* hexagonal La2O3 in P-3m1, Hf on La's site next to Hf on La's site, charge +1, spin 1/2, about C1 symmetry, nucleus: La with 7 O at 2.38 to 3.04 Å, 3.48 Å from the atom with the most spin, mean of 2 alike: r2SCAN on HSE06 geometries (remark: this charge is never the stable one; the isotropic part lacks core polarization) ¹³⁹La isotropic hyperfine coupling constant 33.8 MHz, anisotropic HF constant b of ¹³⁹La (defined by A∥ = a + 2b) 5.69 MHz